At the PET-MAD-S 1.6+D3(BJ) (machine-learned potential) level, neutral Zn on the Ti site (Zn_Ti) in B2 TiZn (Pm-3m, no. 221) (32-atom cell, Zn-rich) shows a defect formation energy of -0.1 eV.
According to MACE-MPA-0 (machine-learned potential), a neutral Ir vacancy in Ir2Pb2O7 (Fd-3m) (44-atom cell, from the pure elements) has a defect formation energy of 3.4 eV.
According to DFT-PBE, a neutral vacant N site (Va_N) in CMo2NTi2 (I-4m2, no. 119) (30-atom cell, from the pure elements) (remark: doubtful: it includes the strain energy of another functional's geometry) has a defect formation energy of 2.8 eV.
According to DFT (LDA), a neutral vacant Sn site (Va_Sn) in ordered SnS0.5Se0.5 (R-3m, no. 166) (28-atom cell, from the pure elements) (remark: doubtful: it includes the strain energy of another functional's geometry) has a defect formation energy of 1.0 eV.
According to DFT-PBE, a neutral Al interstitial in InAl4P5 (Cm) (30-atom cell, from the pure elements) (remark: doubtful) has a defect formation energy of 3.7 eV.
At the MACE-MPA-0 (machine-learned potential) level, a neutral vacant N site (Va_N) (site 3 of 4) in MoN6W5 (Pmm2, no. 25) (24-atom cell, from the pure elements) shows a defect formation energy of 1.3 eV.
At the DFT-PBEsol level, a neutral vacant O site (Va_O) (site 1 of 4) in Bi2O8WZr (C2, no. 5) (24-atom cell, from the pure elements) (remark: doubtful) shows a defect formation energy of 4.5 eV.
According to RPBE, a neutral vacant O site (Va_O) (site 3 of 4) in ordered YTa0.5Nb0.5O4 (C2, no. 5) (24-atom cell, from the pure elements) (remark: doubtful: it includes the strain energy of another functional's geometry) has a defect formation energy of 5.9 eV.
According to rSCAN, a neutral Si-on-C antisite in Si5C3 (P-43m) (32-atom cell, Si-rich) (remark: doubtful: it includes the strain energy of another functional's geometry) has a defect formation energy of 1.3 eV.
According to MACE-MPA-0+D3(BJ) (machine-learned potential), neutral Bi on the Te site (Bi_Te) (site 4 of 6) in Bi3SbTe6 (Cm, no. 8) (30-atom cell, from the pure elements) has a defect formation energy of 0.5 eV.
At the MACE-MPA-0 (machine-learned potential) level, a neutral vacant Si site (Va_Si) in fluorite-type cobalt disilicide (24-atom cell, Co-rich) shows a defect formation energy of 1.5 eV.
According to LAK, neutral C on the N site (C_N) in CNNb2 (R-3m, no. 166) (28-atom cell, from the pure elements) (remark: doubtful: it includes the strain energy of another functional's geometry) has a defect formation energy of 1.0 eV.